First-principles data

IrFeCs4O6 (space group C2); r²SCAN+U; magnetic moment: 0.00 μB per atom